According to RPBE//r2SCAN+rVV10, the etch step CF4(g) → CF (on 3 Ta) + 3 F (each on 3 Ta) (CF4 breaking its C-F bond) on clean Ta(110) (1.23 nm² slab cell) (remark: not checked against measurements) has an intrinsic activation energy (relative to the adsorbed reactant) of 1.23 eV, a transition-state energy relative to the separated reactants of 1.31 eV, a reverse activation energy of 6.95 eV and an overall barrier (largest rise from any state to a later one) of 1.31 eV.

According to RPBE//r2SCAN+rVV10, the etch step (*O)3SiF + PF5(g) → (*O)2SiF2 + *OPF4 (PF5 breaking the Si-O back bond) on amorphous SiO2 with a surface OH concentration of 4.1 × 10¹⁴ cm⁻² (cleavage of the 1.60 Å bond of the Si initially coordinated by F at 1.58 Å and O at 1.60, 1.61 and 1.63 Å, cell area 1.45 nm²) (remark: r2SCAN+rVV10 missed its lab check on barriers; one patch of a glass that a learned potential made; one site of one small amorphous model; the reference surface relaxed to a lower form; the surface is metastable, as it has a lower form) has an energy barrier from the adsorbed reactants to the transition state of 1.60 eV, a transition-state energy relative to the separated reactants of 1.84 eV, a reverse activation energy of 0.74 eV and an overall energy barrier (largest rise from any state to a later one) of 1.84 eV.

At the RPBE//r2SCAN+rVV10 level, the reaction F* + SiF3* → SiF4 (ligand's removal by a reducing agent's fragment; following SiF4 → SiF3* + F*; the grafted Si is bonded to one Al of the surface) on clean Al(111) (in-plane supercell area 1.10 nm²) (remark: not checked against measurements; the reference surface isn't in its lowest form) shows an activation energy E_a of 0.37 eV.

According to ωB97M-V//r2SCAN+rVV10, the reaction Ga(C2H5)3(g) → Ga(C2H5)2* + C2H5* (dissociative adsorption; Ga(C2H5)2 goes to the As atom and C2H5 to the Ga atom) at two bonded surface atoms (bare Ga and bare As) on clean GaAs(111)A-(2×2) surface (in-plane supercell area 1.66 nm²) (remark: r2SCAN+rVV10 missed its lab check on barriers) has an activation barrier from the adsorbed state of 0.18 eV, a transition-state energy relative to the separated reactants of -0.81 eV, a reverse activation energy of 0.74 eV and an overall energy barrier (largest rise from any state to a later one) of 0.18 eV.

According to HSE06-D3(BJ)//r2SCAN+rVV10, the reaction O-H* + (O)2Ti(OiPr)2* → (O)3Ti(OiPr)* + iPrOH (later ligand exchange; following O-H* + Ti(OiPr)4 → O-Ti(OiPr)3* + iPrOH and then O-H* + O-Ti(OiPr)3* → (O)2Ti(OiPr)2* + iPrOH; the grafted Ti is bonded to two O and one OH of the surface) on hydroxylated Al2O3(0001) of the α phase, with 15.3 bridging OH groups per nm² (A_cell = 1.37 nm²) (remark: r2SCAN+rVV10 missed its lab check on barriers) has an activation barrier from the start of the path of 0.38 eV, a reverse barrier height measured from the adsorbed product state of 0.13 eV and an effective barrier with desorption included (largest climb from any state to a later one along the reaction path) of 0.67 eV.

According to HSE06-D3(BJ)//r2SCAN+rVV10, the etch step *TiCl + HCl(g) → *TiCl-Cl + H (on 1 O) (HCl splitting its H-Cl bond; once the site has reacted with 1 HCl) on bare (001) face of tetragonal-phase SrTiO3, terminated by a TiO2 plane (1.21 nm² slab cell) (remark: not checked against measurements; a higher saddle may lie on the way; the saddle covers only a later part of the step; the saddle may be that of another motion) has an intrinsic activation energy (relative to the adsorbed reactant) of 0.46 eV and a transition-state energy relative to the separated reactants of -0.47 eV.

According to HSE06-D3(BJ)//r2SCAN+rVV10, the etch step Cl2(g) → Cl (on 1 O) + Cl (on 2 Ga), with the surface's O-Ga formed (Cl2 breaking its Cl-Cl bond) on adsorbate-free β-Ga2O3(010) (A_cell = 1.37 nm²) (remark: not checked against measurements; the surface is metastable, as it has a lower form) has an energy barrier from the adsorbed reactants to the transition state of 0.19 eV, a transition-state energy relative to the separated reactants of -0.50 eV and a reverse activation energy of 1.11 eV.

According to rev-vdW-DF2//r2SCAN+rVV10, the reaction H(g) + NH2* → NH* + H2(g) (abstraction by a radical) at a surface C atom on otherwise H-covered diamond(001)-2×1 (a neighbouring C bears H, 1.01 nm² cell) (remark: r2SCAN+rVV10 missed its lab check on barriers) has an activation barrier from the adsorbed state of 0.10 eV, a transition-state energy relative to the separated reactants of -0.04 eV, a reverse reaction barrier relative to the adsorbed product state of 0.46 eV and an overall reaction barrier, maximum energy rise from any state to a subsequent state, including product desorption of 0.10 eV.

According to r2SCAN+rVV10, the reaction AsHC(CH3)3* → AsH2* + CH2C(CH3)2(g) (β-hydride elimination; the group's β H atom goes to the As atom that bore the alkyl) at the two atoms of one dimer (Si-AsHC(CH3)3 and Si-H) on otherwise H-covered Si(001) with a (2×1) reconstruction (in-plane supercell area 2.36 nm²) (remark: not checked against measurements; a lower path may exist; a spin crossing wasn't calculated; a structure isn't fully relaxed; the saddle may be that of another motion) has an activation energy E_a of 2.15 eV and a reverse reaction barrier relative to the adsorbed product state of 1.22 eV.

At the rev-vdW-DF2//r2SCAN+rVV10 level, the etch step (*N)2(*NH)Si(OCH3) + HCl(g) → (*N)2(*NH)SiCl + CH3OH(g) (HCl replacing OCH3) on NH2/NH-terminated β-Si3N4(0001) (6.0 NH2/nm², 6.0 NH/nm²) (A_cell = 1.50 nm²) (remark: r2SCAN+rVV10 missed its lab check on barriers; a higher saddle may lie on the way; a proton is already shared or passed in the adsorbed state; the saddle may be that of another motion) shows an energy barrier from the adsorbed reactants to the transition state of 2.15 eV.

According to HSE06-D3(BJ)//r2SCAN+rVV10 with a ωB97M-V cluster correction, the reaction GeH3Cl(g) → GeH3* + Cl* (dissociative adsorption) at the two atoms of one dimer (bare Ge and bare Ge) on otherwise H-covered Ge(001)-2×1 (2.56 nm² cell) (remark: r2SCAN+rVV10 missed its lab check on barriers) has an activation barrier from the adsorbed state of 0.63 eV, a transition-state energy relative to the separated reactants of -0.14 eV, a reverse activation energy of 1.97 eV and an overall energy barrier (largest rise from any state to a later one) of 0.63 eV.

At the r2SCAN+rVV10 level, the reaction O-Zr(C5H5)(NMe2)2* + H2O → O-Zr(C5H5)(NMe2)(OH)* + HNMe2 (co-reactant's ligand exchange; following O-H* + ZrCp(NMe2)3 → O-Zr(C5H5)(NMe2)2* + HNMe2; the grafted Zr is bonded to one O and one OH of the surface) on La2O3 (0001) (hexagonal, hydroxylated, 10.0 OH/nm²) (in-plane supercell area 1.20 nm²) (remark: this method missed its lab check on barriers; the barrier may be largely the molecule's release from another site) shows an activation barrier from the adsorbed state of 0.43 eV, a transition-state energy relative to the separated reactants of -0.45 eV and a reverse reaction barrier relative to the adsorbed product state of 0.68 eV.